Computed values

1. zinc-blende CdTe, As_Te-P_Te complex: r²SCAN (remark: a lower state of As_Te–P_Te(+1) may be missing) (2+/+) charge transition level above the VBM -0.13 eV, (+/2-) charge transition level above the VBM 0.22 eV